Computed values

1. RhRuTiGe in F-43m, keeping the MnRuRhGe lattice: PBEsol+SOC near-Fermi-level density of states (DOS, window half-width ≈ 0.2 eV) 1.175 states/eV per atom
2. Hf2ScN in P63/mmc, -2.4% uniaxial strain along [11-20]: DFT-PBEsol near-Fermi-level density of states (DOS, window half-width ≈ 0.2 eV) 1.052 states/eV per atom, ΔE vs. the undeformed cell 7.396 meV per atom, uniaxial stress (+ tensile, − compressive) -5.665 GPa